Relaxed structures from a DFT study of these cases:
- the reaction Al(SCH3)* + F* + CH3SH(g) → Al(SCH3)2* + HF(g) at a top Al atom (originally bonded to 3 O and 3 F) on fluorinated α-Al2O3(0001), with 15.3 F per nm²
- the reaction Al(SCH3)2* + F* → Al vacancy + AlF(SCH3)2(g) at a top Al atom (originally bonded to 3 O and 3 F) on fluorinated α-Al2O3(0001), with 15.3 F per nm²
- the reaction Al* + 3 F* → Al vacancy + AlF3(g) at a top Al atom (originally bonded to 3 O and 3 F) on fluorinated α-Al2O3(0001), with 15.3 F per nm²
- the reaction Al* + 3 F* + 2 CH3SH(g) → Al vacancy + AlF(SCH3)2(g) + 2 HF(g) at a top Al atom (originally bonded to 3 O and 3 F) on fluorinated α-Al2O3(0001), with 15.3 F per nm²
- a top Al atom (originally bonded to 3 O and 3 F) carrying 1 SCH3 (the surface has 1 F fewer) on fluorinated α-Al2O3(0001), with 15.3 F per nm²
- a top Al atom (originally bonded to 3 O and 3 F) carrying 2 SCH3 (the surface has 2 F fewer) on fluorinated α-Al2O3(0001), with 15.3 F per nm²

They can include metastable forms and reference structures, such as a clean host or a free molecule. Learned potentials proposed many of the starting structures, and made any amorphous part.

A slab (Al42C2F40H6O42S2), relaxed in r2SCAN+rVV10 with the first 28 atoms held:
134
Lattice="12.5758 0 0 -6.2879 10.891 0 0 0 25" pbc="T T F"
F 10.91 0.639 6
F 1.387 1.123 6.001
F 3.873 1.349 6.001
F 6.419 2.195 6.001
F 9.472 2.679 6
F -0.618 2.905 6
F 1.928 3.751 6
F 4.981 4.235 6
F 7.466 4.461 6
F -2.563 5.307 6
F 0.489 5.791 6
F 2.975 6.017 6
F 5.521 6.863 6
F -4.002 7.347 6
F -1.516 7.573 6
F 1.03 8.419 6.001
F 4.082 8.903 6
F 6.568 9.129 6
F -3.462 9.975 6
F -0.409 10.459 6
F 2.077 10.684 6
Al 5.391 1.038 6.824
Al 0.899 2.593 6.824
Al 8.984 4.149 6.824
Al 4.492 5.705 6.824
Al 0.001 7.261 6.824
Al -4.491 8.817 6.824
Al 3.594 10.373 6.824
Al 6.29 3.629 7.148
Al 1.796 5.186 7.149
Al -2.695 6.743 7.147
Al 2.692 0.518 7.158
Al 10.783 2.073 7.16
Al 5.391 8.304 7.159
Al 0.902 9.853 7.152
O 4.283 0.077 8.059
O 6.785 0.556 8.063
O 9.618 0.921 8.077
O -0.215 1.628 8.095
O 2.28 2.107 8.071
O 5.116 2.479 8.061
O 7.875 3.184 8.06
O 10.373 3.669 8.062
O 0.621 4.034 8.064
O 3.38 4.737 8.06
O 5.879 5.22 8.058
O 8.701 5.591 8.054
O -1.11 6.306 8.051
O 1.386 6.782 8.051
O 4.216 7.149 8.064
O 6.971 7.863 8.067
O -3.107 8.336 8.057
O -0.276 8.706 8.059
O 2.49 9.412 8.067
O 4.985 9.898 8.098
O -4.776 10.263 8.09
Al 8.095 1.555 8.875
Al 3.593 3.104 8.874
Al -0.898 4.681 8.868
Al 7.184 6.225 8.862
Al 2.689 7.775 8.87
Al -1.8 9.334 8.867
Al 0.002 0.001 8.953
Al 5.396 1.032 9.415
Al 0.886 2.594 9.438
Al 8.992 4.146 9.416
Al 4.488 5.699 9.416
Al 0.002 7.269 9.41
Al -4.501 8.822 9.435
Al 3.614 10.373 9.453
O 3.877 1.671 10.223
O 6.696 2.032 10.235
O 9.193 2.513 10.231
O 4.702 4.072 10.236
O 7.469 4.762 10.229
O -2.286 5.184 10.198
O 0.21 5.64 10.213
O 2.949 6.325 10.198
O 5.814 6.684 10.218
O 8.299 7.18 10.225
O -1.518 7.899 10.223
O 1.314 8.261 10.222
O -3.164 9.819 10.217
O -0.67 10.292 10.228
O 8.371 0.107 10.251
O 11.196 0.483 10.345
O 1.109 0.973 10.3
O -0.632 3.251 10.251
O 2.196 3.588 10.251
O 3.818 8.731 10.271
O 6.555 9.442 10.299
Al 6.285 3.62 11.15
Al 1.787 5.197 11.143
Al -2.698 6.759 11.134
Al 2.733 0.51 11.152
Al 10.77 2.125 11.209
Al 5.394 8.234 11.187
Al 0.902 9.842 11.153
Al 7.211 6.176 11.443
Al 8.07 1.554 11.462
Al 3.596 3.118 11.468
Al -0.919 4.71 11.457
Al 2.704 7.757 11.461
Al -1.782 9.33 11.456
Al -6.247 10.888 11.621
F -2.114 3.676 12.238
F 4.196 7.201 12.219
F 7.058 0.388 12.307
F 9.562 1.299 12.34
F 2.651 1.923 12.326
F 5.111 2.801 12.303
F 7.585 3.017 12.306
F 0.59 4.482 12.319
F 3.09 4.575 12.306
F 6.17 5.051 12.301
F 8.722 5.9 12.29
F -1.383 6.192 12.281
F 1.656 6.637 12.292
F 6.739 7.615 12.302
F -2.838 8.195 12.289
F -0.279 9.002 12.298
F 2.18 9.207 12.312
F -4.637 10.451 12.269
F -2.215 10.807 12.288
S -0.152 1.865 12.919
S 4.975 9.711 12.994
H 7.084 9.221 14.128
H 10.774 0.835 14.388
C 11.434 1.696 14.43
C 6.03 9.173 14.381
H 10.847 2.605 14.54
H 5.755 8.155 14.642
H 5.813 9.838 15.214
H -0.445 1.61 15.261
